Simulation summary

Task: estimate the GGA-PBE result for a (010) slab of intermetallic PtAuSn8 (around 12 Å in thickness, indices relative to the ordered structure's axes).
Answer: electronic density of states near the Fermi level (within about 0.2 eV) 0.458 states/eV per atom

Task: estimate the GGA-PBEsol result for the (110) L10 NiFe surface (film thickness 14.0 Å).
Answer: electronic density of states near the Fermi level (within about 0.2 eV) 0.844 states/eV per atom and largest local spin magnetic moment μ_spin 2.897 μB

Q: What does r2SCAN meta-GGA give for the (11-20) trigonal WSiC2 surface (P3m1) (film thickness 7.7 Å)?
A: The electronic density of states near the Fermi level (within about 0.2 eV) is 0.324 states/eV per atom.

Q: What does GGA-PBE give for the (10-10) L11 NiCu surface (R-3m) (film thickness 5.8 Å)?
A: The electronic density of states near the Fermi level (within about 0.2 eV) is 1.084 states/eV per atom and the largest local spin magnetic moment μ_spin is 0.641 μB.

Task: estimate the r2SCAN meta-GGA result for SnBi (I-4m2).
Answer: electronic density of states near the Fermi level (within about 0.2 eV) 0.516 states/eV per atom and mean Fermi velocity ⟨v_F⟩ 10.99 10⁵ m/s

Q: What does r2SCAN meta-GGA give for the (0001) C40 TaGe2 surface (film thickness 13.5 Å)?
A: The electronic density of states near the Fermi level (within about 0.2 eV) is 0.562 states/eV per atom.

Q: What does PW91 give for monoclinic intermetallic Ni2Cu3 (C2/m)?
A: The electronic density of states near the Fermi level (within about 0.2 eV) is 0.784 states/eV per atom and the largest local spin magnetic moment μ_spin is 0.000 μB.

Q: What does rev-vdW-DF2 give for the (111) face of cubic Ir2P (iridium phosphide) (Fm-3m) (film thickness 6.5 Å)?
A: The electronic density of states near the Fermi level (within about 0.2 eV) is 0.525 states/eV per atom.

Task: estimate the GGA-PBEsol result for the (11-20) hexagonal Ge3C surface (P-6m2) (film thickness 3.6 Å).
Answer: electronic density of states near the Fermi level (within about 0.2 eV) 0.296 states/eV per atom

Q: What does GGA-PBEsol give for the (100) surface of Zr2N (P42/mnm) (13.4 Å film)?
A: The electronic density of states near the Fermi level (within about 0.2 eV) is 0.812 states/eV per atom.

Q: What does DFT-LDA give for the (11-20) AlB2-type HfB2 surface (film thickness 10.9 Å)?
A: The electronic density of states near the Fermi level (within about 0.2 eV) is 0.432 states/eV per atom.

Task: estimate the LDA (VWN) result for trigonal intermetallic PdCo2 (P-3m1).
Answer: electronic density of states near the Fermi level (within about 0.2 eV) 0.920 states/eV per atom, mean Fermi velocity ⟨v_F⟩ 3.599 10⁵ m/s, spin polarisation near the Fermi level -61.08 % and largest local spin magnetic moment μ_spin 1.800 μB

Q: What does WC give for orthorhombic PtPd3Ni2Si3 (platinum palladium nickel silicide) (Amm2)?
A: The electronic density of states near the Fermi level (within about 0.2 eV) is 0.216 states/eV per atom.

Task: estimate the GGA-PBEsol result for the (110) tetragonal intermetallic Al2MnCu surface (P4/mmm) (film thickness 8.0 Å).
Answer: electronic density of states near the Fermi level (within about 0.2 eV) 0.576 states/eV per atom, spin polarisation near the Fermi level -15.07 % and largest local spin magnetic moment μ_spin 3.060 μB

Q: What does GGA-PBEsol give for monoclinic NbWGe2Si2 (Cm)?
A: The electronic density of states near the Fermi level (within about 0.2 eV) is 0.271 states/eV per atom.

Task: estimate the GGA-PBEsol result for the (10-10) face of hexagonal PtTe (platinum telluride) (P6_3/mmc) (film thickness 14.6 Å).
Answer: electronic density of states near the Fermi level (within about 0.2 eV) 0.545 states/eV per atom